DFT results

(101) surface of α-cristobalite SiO2 with 4.9 Q³ silanols/nm², band of the symmetric N-C stretch of CH3 bonded to N (mixed with the rock of CH3 bonded to N; one mode per cell) at the reacting site after the step O-Hf(C5H5)(NMe2)2* → O-HfH(C5H5)(NMe2)* + MeN=CH2 (earlier: HfCp(NMe2)3 binds at O-H and loses NMe2 as HNMe2), simulation cell of 1.6 nm²; DFT-PBEsol (remark: the product may have lower forms); ⟨d⟩ of the stretching bonds: 1.451 Å
Si(100)-(2×1), with one H on each dimer atom, band of the Si-H stretch of SiH bonded to three Si (2 modes per cell) at the reacting site before the step Si-H* + HfBr4 → Si-HfBr3* + HBr, 1.2 nm² cell; r2SCAN+rVV10; ⟨d⟩ of the stretching bonds: 1.493 Å; Cartesian IFC between the bonded atoms in the bond direction: 16.1 eV/Å²